Simulation summary

LDA run on CdCu3S4 (#156) finished: C33 = 158.0 GPa, C44 = 11.55 GPa
GGA-PBE run on gray Se finished: C33 = 70.63 GPa, C44 = 11.77 GPa, Poisson's ratio (Hill) = 0.224; vs measured: C33 74.1 GPa (hexagonal, single crystal, 300 K), C44 14.8 GPa (trigonal, single crystal, 298 K), Poisson's ratio 0.27 (trigonal, isotropic value calculated from elastic data)
GGA-PBEsol run on K3As (P63/mmc), on the lattice of K3P finished: C33 = 39.65 GPa, C44 = 5.96 GPa, Poisson's ratio (Hill) = 0.301, longitudinal wave speed c_L in a polycrystal = 3.578 km s⁻¹, shear sound speed (polycrystalline) = 1.910 km s⁻¹, elastic Debye temperature θ_D = 195.6 K
GGA-PBE run on WTa3 (P4/mmm) finished: C33 = 310.8 GPa, C44 = 77.26 GPa, Poisson's ratio (Hill) = 0.347, longitudinal wave speed c_L in a polycrystal = 4.301 km s⁻¹, shear sound speed (polycrystalline) = 2.082 km s⁻¹, elastic Debye temperature θ_D = 268.2 K
r²SCAN run on InAlO3 (#155) finished: C33 = 318.0 GPa, C44 = 88.49 GPa, Poisson's ratio (Hill) = 0.303, longitudinal wave speed c_L in a polycrystal = 7.554 km s⁻¹, shear sound speed (polycrystalline) = 4.018 km s⁻¹, elastic Debye temperature θ_D = 609.6 K
LDA run on ordered AlP0.5As0.25Sb0.25 (#111) finished: C33 = 113.7 GPa, C44 = 53.92 GPa, Poisson's ratio (Hill) = 0.262, Vickers hardness predicted by an empirical model = 6.392 GPa, longitudinal wave speed c_L in a polycrystal = 6.233 km s⁻¹, shear sound speed (polycrystalline) = 3.538 km s⁻¹
LDA run on AsScSeTe2 (R3m) finished: C33 = 75.38 GPa, C44 = 40.57 GPa, Poisson's ratio (Hill) = 0.230
GGA-PBE run on HfSiC2 (P3m1) finished: C33 = 334.8 GPa, C44 = 15.26 GPa, Poisson's ratio (Hill) = 0.365, hole eff. mass (directional harmonic avg.) = 0.851 m_e